Q: What does GLLB-SC give for InO3Sc [P3m1] (-2.4% biaxial strain in the (11-20) plane) (remark: doubtful)?
A: The hole mass (harmonic mean over directions) is 1.396 m_e.

Q: What does GGA-PBEsol give for HfO6Pb2Zr [Fm-3m] (remark: doubtful)?
A: The hole mass (harmonic mean over directions) is 0.711 m_e.

Q: What does r²SCAN+rVV10 give for GaIn3SSe3 [P3m1]?
A: The hole mass (harmonic mean over directions) is 0.273 m_e.

Task: estimate the LDA result for Cs2Al2SO3 [R-3m] (+1.5% biaxial strain in the (0001) plane, other dimensions held).
Answer: hole mass (harmonic mean over directions) 1.820 m_e